Computed values

r2SCAN meta-GGA gives a substitutional boron impurity at the silicon site (B_{Si}) in α-quartz silica (q = -1) (remark: such values missed their lab check) an initial-state contribution to the O 1s XPS binding-energy shift from the pristine crystal, averaged over 4 atoms 1.5 Å from the defect centre of -2.03 eV, an initial-state contribution to the O 1s XPS binding-energy shift from the pristine crystal, averaged over 4 atoms 3.5 Å from the defect centre of -0.94 eV, an initial-state contribution to the O 1s XPS binding-energy shift from the pristine crystal, averaged over 2 atoms 3.7 Å from the defect centre of -0.80 eV and an O 1s EB(defective) − EB(pristine) in the initial-state picture for an atom 3.8 Å from the defect centre of -0.92 eV. r²SCAN with semicore states predicts that a Ga atom (bonded to 4 O at 1.82 to 1.94 Å) in amorphous InGaZnO4 with a low mass density of 4.75 g cm⁻³ (quenched structure 8, no defects) (remark: such values missed their lab check; a learned potential made the glass) has a ⁷¹Ga quadrupolar coupling constant C_Q of -26.4 MHz.